When InCdTlCl₆ in P312 is calculated with r²SCAN, the theoretical smallest direct gap is 3.724 eV.

We ran PET-OMat-S (machine-learned potential) on ZnHf₂C in P6₃/mmc (remark: without LO-TO splitting) and found that its top optical phonon is 591 cm⁻¹.

When Hf4IrAu in P4/mmm is calculated with PET-OMat-S (machine-learned potential), the shear modulus (Hill average) is 58.88 GPa, the Young's modulus (Hill average) is 155.8 GPa, the elastic constant C11 is 216.4 GPa, the elastic constant C12 is 113.1 GPa, the elastic constant C13 is 120.3 GPa and the elastic constant C33 is 182.9 GPa.

When GaZn₂Rh₆Hf₃ in Immm is calculated with DFT-LDA, the density of states within about 0.4 eV of the Fermi level is 0.472 states/eV per atom.

We ran r²SCAN on AlIn₅Sb₆ in P4̄m2 and found that its theoretical band gap is 0.3 eV.

We ran PET-OMat-S (machine-learned potential) on MoRuRhPt in Pmmm and found that its bulk modulus is 274 GPa.

When Pt₂Ru in Cmcm is calculated with HSE, the density of states within about 0.4 eV of the Fermi level is 1.086 states/eV per atom.

When YLi₂NaP₂ in P3̄m1 is calculated with GGA-PBEsol, the elastic constant C13 is 23.01 GPa, the elastic constant C33 is 53.94 GPa, the elastic constant C44 is 54.49 GPa, the Poisson's ratio (Hill average) is 0.133, the longitudinal speed of sound in a polycrystal is 6.051 km/s and the transverse speed of sound in a polycrystal is 3.938 km/s.

When zinc-blende SiGe in F-43m (-1.2% biaxial strain in the (110) plane) is calculated with PET-MAD-S 1.6 (machine-learned potential), the lowest optical phonon at the zone centre (negative if imaginary) is 414.7 cm⁻¹, the mean lattice thermal conductivity at 300 K is 132.1 W/(m K) and the mean lattice thermal conductivity at 300 K with a single isotope of each element is 186.5 W/(m K).

We ran HISS+SOC on Rh₃CaSiGe in P6̄m2 and found that its density of states within about 0.2 eV of the Fermi level is 0.194 states/eV per atom.

When Ni₃Si in Pm3̄m is calculated with GGA-PBEsol, the volume is 10 Å³ per atom.

We ran MACE-MPA-0 (machine-learned potential) on pyrochlore V₂Lu₂O₇ (-2.4% uniaxial strain along [110]) (remark: without LO-TO splitting) and found that its top optical phonon is 682 cm⁻¹.

When LuCuO2 in P63/mmc (-0.5% biaxial strain in the (10-10) plane) is calculated with r²SCAN (remark: without LO-TO splitting), the top optical phonon is 753 cm⁻¹.

When Mn₂YGeSi in I4mm is calculated with HSE12s (remark: doubtful), the volume is 19 Å³ per atom.

We ran GGA-PBEsol on MnIrCaSi₂ in I4̄m2 and found that its density of states within about 0.2 eV of the Fermi level is 0.482 states/eV per atom, its spin polarisation near the Fermi level is -34.46 %, its shear modulus (Hill average) is 75.18 GPa, its Young's modulus (Hill average) is 189.8 GPa, its elastic constant C11 is 223.0 GPa and its elastic constant C12 is 87.75 GPa.

When Mg₆Ca₂BaSb₆ in P3̄1m is calculated with GGA-PBEsol, the theoretical band gap is 0.8 eV.